Calculated properties

GGA-PBEsol predicts that C_N (site 6 of 7) in HfZr₅TiN₇ (space group #8) (sublattice concentration 1/21) has a substitutional energy of 1.71 eV.
r²SCAN gives Ta₃W₅ (space group #229) a DOS within ~0.4 eV of E_F of 0.545 states/eV per atom, a shear modulus (VRH average) of 97.89 GPa, a Hill Young's modulus E_H of 262.5 GPa, a c11 of 432.4 GPa, a c12 of 196.0 GPa and a c44 of 86.28 GPa.